DFT results

With r²SCAN+rVV10, we obtain for the reaction Ru(EtCp)2 → C14H17Ru* + H* (by C-H scission; Ru(EtCp)2 = bis(ethylcyclopentadienyl)ruthenium) at a full inhibitor layer of C6H6 (bound by C6H6 → C6H6*; 2.5 per nm²) on bare Ru(0001) (1.57 nm² cell) (remark: includes a rearrangement of the surface; the inhibitors move aside, over an unknown barrier) a reacting C-H distance at the transition state of 1.53 angstrom, a reacting H-Ru distance at the transition state of 1.62 angstrom and a reacting C-Ru distance at the transition state of 2.12 angstrom.
Calculations on the reaction Mo(C6H6)2 → C12H11Mo* + H* (by C-H scission) at a full inhibitor layer of acetylacetone (enol) (bound by Hacac → C5H7O2* + ½ H2; 2.7 per nm²), less one molecule per cell, on clean (110) surface of tungsten (lateral cell area: 1.48 nm²) with r²SCAN+rVV10 (remark: a spectator ligand has slipped on or left its metal; other bonds change too) yield a reacting C-H distance at the transition state of 1.54 angstrom, a reacting H-W distance at the transition state of 1.84 angstrom and a reacting C-W distance at the transition state of 2.09 angstrom.
With r²SCAN+rVV10, we obtain for the reaction Hf(NMe2)4 → C8H23HfN4* + H* (by C-H scission; Hf(NMe2)4 = tetrakis(dimethylamido)hafnium) at a full inhibitor layer of pivalic acid (bound by tBuCOOH → C5H9O2* + ½ H2; 3.4 per nm²), less one molecule per cell, on clean (111) surface of copper (lateral cell area: 1.48 nm²) (remark: the inhibitors move aside, over an unknown barrier) a reacting C-H distance at the transition state of 1.81 angstrom, a reacting H-Cu distance at the transition state of 1.76 angstrom and a reacting C-Cu distance at the transition state of 2.82 angstrom.
With r²SCAN+rVV10, we obtain for the reaction Ru(tmm)(CO)3 → C7H5O3Ru* + H* (by C-H scission; Ru(tmm)(CO)3 = tricarbonyl(trimethylenemethane)ruthenium) at a full inhibitor layer of acetic acid (bound by AcOH → C2H3O* + O* + ½ H2; 3.9 per nm²) on clean (110) surface of molybdenum (lateral cell area: 1.54 nm²) (remark: an unconfirmed saddle; the inhibitors move aside, over an unknown barrier) a reacting C-H distance at the transition state of 1.54 angstrom, a reacting H-Mo distance at the transition state of 1.78 angstrom and a reacting C-Mo distance at the transition state of 2.22 angstrom.
With r²SCAN+rVV10, we obtain for the reaction Ru(EtCp)2 → C14H17Ru* + H* (by C-H scission, on the surface's metal atoms; Ru(EtCp)2 = bis(ethylcyclopentadienyl)ruthenium) at a full inhibitor layer of isopropanol (bound by iPrOH → C3H7O* + ½ H2; 5.0 per nm²), less one molecule per cell, on clean TiN(100) (lateral cell area: 1.78 nm²) a reacting C-H distance at the transition state of 1.74 angstrom, a reacting H-Ti distance at the transition state of 2.07 angstrom and a reacting C-Ti distance at the transition state of 2.27 angstrom.
With r²SCAN+rVV10, we obtain for the reaction Ru(EtCp)2 → C14H17Ru* + H* (by C-H scission; Ru(EtCp)2 = bis(ethylcyclopentadienyl)ruthenium) at a full inhibitor layer of butanethiol (bound by BuSH → C4H9S* + ½ H2; 6.1 per nm²), less one molecule per cell, on clean (0001) surface of cobalt (lateral cell area: 1.47 nm²) (remark: an unconfirmed saddle) a reacting C-H distance at the transition state of 1.73 angstrom, a reacting H-Co distance at the transition state of 1.57 angstrom and a reacting C-Co distance at the transition state of 2.18 angstrom.